{"formula": "Li2Mg2BiAs", "sg": "P21/m", "case": "2 + 2 superlattice", "xc": "r²SCAN+rVV10", "average DOS within approximately ±0.4 eV of the Fermi level [states/eV per atom]": 0.107}
{"formula": "B2Ir3Lu", "sg": "P6/mmm, #191", "xc": "DFT-PBEsol", "average DOS within approximately ±0.4 eV of the Fermi level [states/eV per atom]": 0.327}
{"formula": "GeHfO8Si2", "sg": "Pmm2, #25", "case": "2/2 SL", "xc": "DFT-PBEsol", "density ρ [g/cm³]": 6.404, "average nearest-neighbor distance [Å]": 1.808, "cell length a [Å]": 6.247, "unit-cell parameter b [Å]": 6.256, "c [Å]": 5.777, "Ge–neighbour distance averaged over the 6 closest atoms [Å]": 1.916}
{"formula": "NbO8TaY2", "sg": "P-4m2, #115", "case": "1/1 SL", "xc": "DFT-PBE", "mean atomic volume [A^3/atom]": 15.0}
{"formula": "I6KPb2Tl", "sg": "C2/m, #12", "case": "2/2 SL", "xc": "MACE-MPA-0 (machine-learned potential)", "mean atomic volume [A^3/atom]": 44.2}
{"formula": "CuPt-ordered InAs0.5Sb0.5", "xc": "revTPSS", "remark": "doubtful: it includes the strain energy of another functional's geometry", "ΔEf [eV/atom]": -0.08}
{"formula": "Br3Cl3Cs2Pb2", "sg": "R-3m, #166", "case": "2/2 SL", "xc": "PET-OMat-S (machine-learned potential)", "mean atomic volume [A^3/atom]": 40.5}
{"formula": "In2GaAlSb2As2", "sg": "Pmm2", "case": "2 + 2 superlattice", "xc": "DFT-r2SCAN", "reciprocal of the direction-averaged inverse hole effective mass [m_e]": 0.072}
{"formula": "GeSSeSn", "sg": "P4/mmm, #123", "xc": "DFT-PBE", "ΔEf [eV/atom]": -0.25}
{"formula": "MoS2", "case": "atomically thin sheet, bilayer, one layer rotated by 180°, S directly above S", "xc": "HSEsol", "electron affinity χ [eV]": 4.00}
{"formula": "ordered Hf0.5Zr0.5N", "sg": "P-6m2, #187", "xc": "DFT-PBE", "cell length a [Å]": 3.174, "c [Å]": 5.473, "density ρ [g/cm³]": 10.35, "average nearest-neighbor distance [Å]": 2.281, "N–neighbour distance averaged over the 6 closest atoms [Å]": 2.287}
{"formula": "ordered Cs0.5Rb0.5Br", "sg": "P4/mmm, #123", "case": "3/3 SL", "xc": "DFT-PBE", "theoretical Eg [eV]": 3.99}
{"formula": "calcite-type GaBO3", "sg": "R-3c", "xc": "HSE06@PBE", "theoretical Eg [eV]": 6.04}
{"formula": "BaBiCdF", "sg": "P4/nmm, #129", "xc": "DFT-PBE", "mean atomic volume [A^3/atom]": 27.7}
{"formula": "N2TaTi", "sg": "P-6m2, #187", "xc": "DFT-PBE", "ΔEf [eV/atom]": -1.38}
{"formula": "B2 LiMg", "sg": "Pm-3m, #221", "xc": "DFT-PBEsol", "mean atomic volume [A^3/atom]": 19.8}
{"formula": "Co2GePd2Si3", "sg": "Pm, #6", "xc": "DFT-PBE", "average DOS within approximately ±0.4 eV of the Fermi level [states/eV per atom]": 0.383}
{"formula": "ordered AlSb0.5As0.5", "sg": "Pmn2_1, #31", "case": "2/2 SL", "xc": "PET-MAD-S 1.6 (machine-learned potential)", "GH [GPa]": 33.47, "VRH Young's modulus [GPa]": 84.18, "Poisson's ratio (Hill)": 0.258, "calculated Vickers hardness (empirical relation) [GPa]": 5.054, "polycrystalline longitudinal sound velocity [km/s]": 5.067, "shear sound speed (polycrystalline) [km/s]": 2.896}
{"formula": "BCd", "sg": "P6_3/mmc, #194", "xc": "PET-OMat-S (machine-learned potential)", "mean atomic volume [A^3/atom]": 15.9}
{"formula": "MoSeTe", "case": "atomically thin sheet, two monolayers in the same orientation, tellurium above molybdenum", "xc": "DFT-r2SCAN", "remark": "doubtful", "electron affinity χ [eV]": 4.94}
{"formula": "AlFe4Zr", "sg": "F-43m, #216", "case": "1/1 SL", "xc": "DFT-PBEsol", "magnetization M [μB per atom]": 0.96}
{"formula": "Al2GaIn3Sb6", "sg": "P-4m2, #115", "xc": "WC", "remark": "doubtful: it includes the strain energy of another functional's geometry", "ΔEf [eV/atom]": -0.09}
{"formula": "Bi3Sn3Th2", "sg": "R-3m, #166", "case": "2/2 SL", "xc": "DFT-r2SCAN", "average DOS within approximately ±0.4 eV of the Fermi level [states/eV per atom]": 0.559}
{"formula": "MoTe2", "case": "atomically thin sheet, bilayer, parallel stacking, Te over Te", "xc": "DFT (LDA)", "theoretical smallest valence-to-conduction band gap at the same k-point [eV]": 1.138}
{"formula": "CoFeNi2Pt4", "sg": "Pmmm, #47", "case": "1/1 SL", "xc": "DFT-PBEsol", "Co–neighbour distance averaged over the 12 closest atoms [Å]": 2.639}
{"formula": "AsPTa", "sg": "P4/mmm, #123", "case": "1/1 SL", "xc": "DFT-PBE", "mean atomic volume [A^3/atom]": 15.7}
{"formula": "HfTiB2", "sg": "Pmc21", "xc": "DFT-PBEsol", "average DOS within approximately ±0.4 eV of the Fermi level [states/eV per atom]": 0.526}
{"formula": "HgAlGaS4", "sg": "P2", "case": "2 + 2 superlattice", "xc": "DFT-PBEsol", "density ρ [g/cm³]": 4.554, "average nearest-neighbor distance [Å]": 2.310, "cell length a [Å]": 5.510, "unit-cell parameter b [Å]": 10.22, "c [Å]": 5.513, "lattice parameter β (conventional cell) [degrees]": 90.00}
{"formula": "CaCl2", "case": "sheet, two layers, turned 180°, Cl over Cl", "xc": "PET-OMAD-S+D3(BJ) (machine-learned potential)", "adhesion energy between the two layers [J/m2]": 0.157}
{"formula": "CoFe2Ni2", "sg": "P4/m, #83", "case": "1/1 SL", "xc": "MEAM (force field)", "bulk modulus [GPa]": 195}
{"formula": "ordered WS0.5Se1.5", "sg": "P3m1, #156", "xc": "DFT (LDA)", "reciprocal of the direction-averaged inverse hole effective mass [m_e]": 0.805}
{"formula": "Te2V", "case": "atomically thin sheet, bilayer, parallel stacking, Te above subsurface Te", "xc": "PBE+D3(BJ)", "magnetization M [μB per atom]": 0.21}